Simulation summary

rev-vdW-DF2 gives ordered LiGaSe0.5S1.5 (C2) a hole mass (harmonic mean over directions) of 0.555 m_e and an energy of mixing from LiGaS2 and LiGaSe2 in the I-42d structure of 3.510 meV/atom.

DFT-r2SCAN gives the beryllium cadmium sulfide BeCd4S5 (I-4) a static dielectric constant of 9.

HISS gives ordered Ge0.5Si2.5C (Pmm2) (uniaxial [100] strain of +1.2%) a lowest optical phonon at the zone centre (negative if imaginary) of 115.9 cm⁻¹.

EAM (force field) predicts that the Ti-Ag compound Ti2Ag (I4/mmm) (+2% [100] uniaxial strain, lateral dimensions fixed) (remark: without LO-TO splitting) has a highest zone-center phonon frequency of 235 cm-1.

BEEF-vdW predicts that the titanium tantalum vanadium nitride TiTa3V2N6 (R32) has a volume of 10 Å³/atom.

PET-OMAD-S (machine-learned potential) predicts that CuBa2O2I (R-3m) has a lowest optical phonon at the zone centre (negative if imaginary) of 38.66 cm⁻¹, a mean lattice thermal conductivity at 300 K of 2.225 W/(m K), a lattice thermal conductivity across the c axis at 300 K of 2.416 W/(m K), a lattice thermal conductivity along the c axis at 300 K of 1.843 W/(m K) and a mean lattice thermal conductivity at 300 K with a single isotope of each element of 2.230 W/(m K).

DFT-r2SCAN gives ordered Ga0.25Al0.75As0.75Sb0.25 (Pmm2) a mean electron effective mass of 0.17 m_e.

DFT-PBEsol gives Mg2CaP2O8 (P-3) a mean electron effective mass of 0.50 m_e.

DFT-HSE06 gives Ba2LaTaO6 (Fm-3m) (remark: without LO-TO splitting) a highest zone-center phonon frequency of 835 cm-1.

SevenNet-0 (machine-learned potential) gives BaSr3Zn2 (P4mm) (-1% uniaxial strain along [001]) a lowest optical phonon at the zone centre (negative if imaginary) of 26.10 cm⁻¹.

DFT (LDA) predicts that MgCaSrPSb (Cmc21) has a hole mass (harmonic mean over directions) of 0.448 m_e.

PET-OMat-S (machine-learned potential) gives Zr3NbSi2C2 (P3m1) a volume of 16 Å³/atom.

PET-OMat-S (machine-learned potential) predicts that ordered Al0.5Ga0.5Pd (Cmcm) has a formation energy of -0.7 eV/atom.

DFT-PBEsol gives Ge2ClF5 (I4mm) a density of 3.139 g/cm³, a mean distance to the nearest neighbour of 1.921 Å, a lattice constant a of 5.668 Å and a mean distance from the Ge site to its 5 nearest neighbours of 2.032 Å.

BLYP predicts that Hf2Al (P-62m) has a volume of 21 Å³/atom.

DFT-PBEsol gives In6Cd2Sr2O12Te (Fmm2) an elastic Debye temperature of 161.3 K.